| Crystal | Symmetry | Case | Theory | Remark | Result |
|---|---|---|---|---|---|
| LiIrSn4 | I4/mcm | - | r²SCAN+rVV10 | - | shear modulus of elasticity 58 GPa; modulus of elasticity in tension 142 GPa |
| Ba₄AlSi₃ | No. 25 | B interstitial defect | DFT-r2SCAN | with the framework broken | interstitial boron binding energy -0.57 eV |
| TlPb₂Se₃ | No. 71 | (010) facet | r²SCAN+rVV10 | - | surface energy σ 0.38 J m⁻² |
| Ta4Fe4Si7 | I4/mmm | (310) surface | DFT-r2SCAN | - | electron work function 4.63 eV |
| Ca₂Hf₃O₈ | No. 12 | - | G₀W₀@r²SCAN, before the exciton | - | one-shot GW bandgap before subtracting the exciton binding energy 6.64 eV |
| Zn₂VO₄ | No. 91 | (102) facet | DFT-r2SCAN | may be polar | surface energy σ 1.10 J m⁻² |
| Cu₂RuO₅ | No. 107 | - | r²SCAN+U+rVV10 | - | net spin moment 0.00 μ_B/atom |
| Sr(SCN)2 | C2/c | - | a fit to the RPA's screening (on r²SCAN's bands) | - | inverse screening length 1.29 Å⁻¹ |